Simulation summary

formula	symmetry	system	functional	remark	substitution energy [eV]
Zr$_{3}$S$_{2}$Te$_{4}$	P3m1, No. 156	niobium substitutional on zirconium ($\mathrm{Nb_{Zr}}$) (site 2 of 3), 1 in 12	SevenNet-l3i5 (machine-learned potential)	doubtful: it includes the strain energy of another functional's geometry	1.4
MgHf2Ni9	C2/m	Cu substituting for Ni (site 2 of 3), 1 in 27	r²SCAN	doubtful: it includes the strain energy of another functional's geometry	0.0
MgCu$_{2}$SiSe$_{4}$	Pmn2$_{1}$, No. 31	cobalt substitutional on copper ($\mathrm{Co_{Cu}}$), 1 in 8	PET-OMat-S (machine-learned potential)	-	0.9
L21 Co$_{2}$MnGa	-	niobium substitutional on gallium ($\mathrm{Nb_{Ga}}$), 1 in 8	GGA-PBEsol	-	0.6
Hf$_{2}$S$_{2}$SeTe	P1, No. 1	phosphorus substitutional on sulfur ($\mathrm{P_{S}}$) (site 2 of 4), 1 in 8	r²SCAN+D3(BJ)-ATM	-	2.5
AuCu I	-	platinum substitutional on gold ($\mathrm{Pt_{Au}}$), 1 in 16	r²SCAN	-	-0.3
Sc$_{5}$Si$_{3}$	P6$_{3}$/mcm, No. 193	bismuth substitutional on scandium ($\mathrm{Bi_{Sc}}$) (15-fold site), 1 in 20	GGA-PBEsol	-	1.6
WPt$_{2}$	Immm, No. 71	zirconium substitutional on tungsten ($\mathrm{Zr_{W}}$), 1 in 9	mBEEF	doubtful: it includes the strain energy of another functional's geometry	-2.0